Simulation summary

formula & case & method & change in the cell's outward dipole (after the step, with any gaseous product gone, from the surface before the step) [e Å] \\
\hline
α-quartz SiO$_{2}$(0001) (bare, siloxane-bridged surface, no silanols) & etch step (*O)2SiF2 + HF(g) + NH3(g) → (*O)SiF3 + *OH + NH3(g) (HF breaking the Si-O back bond, with NH3 as the proton's relay; once the site has reacted with 2 HF), computational cell spanning 1.44 nm² in the surface plane & r2SCAN+rVV10 & 0.10 \\